Calculations on an MFM capacitor at V = 0 (film: Pca21 Hf₀.₅Zr₀.₅O₂ (001), both electrodes: W (110)) (bcc tungsten constrained to the film's in-plane cell, ordered alloy 8 cationic layers thick, one domain, sharp interfaces, 1/2 surplus fluorine per outer-layer cation on the top-electrode side, polarization defined against cubic fluorite and pointing to that side) with r2SCAN+rVV10 (remark: not checked against measurements) yield an out-of-plane zero-field polarization of the structure in the film's middle (counted from cubic fluorite) of 60.1 μC/cm², an electric displacement field in the film's middle of 60.8 μC/cm², an out-of-plane strain in the film's middle (relative to the bulk at the same in-plane lattice) of -0.4 % and a mean out-of-plane polar cation-anion offset in the bulk of 0.29 Å.
Calculations on a Ga atom (neighbours O at 1.90, 1.91, 1.95 and 2.04 Å; H at 1.58 Å; nearest metal Ga at 2.81 Å; 1.58 Å from the defect) at interstitial H (charge -1; as H on metal; nearest metals Ga at 1.6 Å, Zn at 2.0 Å, Zn at 2.4 Å, Ga at 3.1 Å and Zn at 3.1 Å) in amorphous InGaZnO4 (cooled at 3 K/ps) with HSE06 ΔSCF on r2SCAN geometries (remark: not checked against measurements; a learned potential made the glass; usually not the lowest form at this charge; without the cell's charged background, about 0.2 eV higher per unit of positive charge) yield a core-level Ga 2p binding-energy shift (relative to its element's mean in the defect-free film) of -0.38 eV.
Calculations on layered hexagonal (held flat) GaN with Zn on 16.7% of the cation sites and Zr on 16.7% of the cation sites (stress-free, one quasi-random Ga32Zn8Zr8N48 cell) with r2SCAN+rVV10 yield a mean Bader charge of Ga of 1.68 e, a mean Bader charge of Zn of 1.13 e, a mean Bader charge of Zr of 2.32 e and a mean Bader charge of N of -1.70 e.
With r2SCAN+rVV10, we obtain for 2-atom Ru cluster on α-SiO₂(101) (cristobalite) with a surface F density of 4.9 nm⁻² (energetically preferred 3D or upright adsorption geometry) a shortest Ru-Ru distance within the cluster of 2.10 Å, a shortest distance to a surface O atom of 2.60 Å, a net Bader charge on the cluster of 0.11 e, a net Hirshfeld spin moment on the cluster of 4.0 μB and an adhesion energy against the free cluster frozen in this shape (positive if bound) of 0.47 eV.
With HSE06 on r2SCAN+rVV10 geometries, we obtain for tetragonal (P42/nmc) ZrO2 with Gd on 6.25% of the cation sites and compensating vacancies on 1.56% of the O sites (clamped to the polar phase's (111) plane at +1% biaxial strain, in its own lowest orientation, one quasi-random Zr30Gd2O63 cell) (remark: the same calculation in r2SCAN+rVV10 missed its lab check) an energy relative to the polar Pca21 film of 4.3 meV per formula unit.
With HSE06 hybrid DFT, we obtain for O-deficient site (V_O) with added H close to the a-HfO₂/a-In₂O₃ interface (a-HfO₂ side of interface 1, d = 1.0 Å) (remark: one site in one model; one charge is only metastable; the passivant doesn't stay bonded at the defect; a nearby site is lower; a lower state of another sort isn't counted; its depth differs with its charge; this method missed its lab check) a transition level above valence band of amorphous In2O3 (+3/+1) of 2.67 eV.
With optB88-vdW//rev-vdW-DF2, we obtain for CH₂NH₂* → CH₂* + NH₂* on Ni(111) (remark: not checked against measurements) a reaction energy (each species adsorbed separately) of -0.03 eV.
Calculations on the gas-phase protolysis Ru(CH3)Cp(CO)2 + N2H4 → Ru(NH2NH)Cp(CO)2 + CH4 with ωB97X-D3(BJ) yield a reaction entropy at 298 K and 1 bar of -21.0 J/(mol K) and a zero-point contribution to the reaction enthalpy of -5.9 kJ/mol.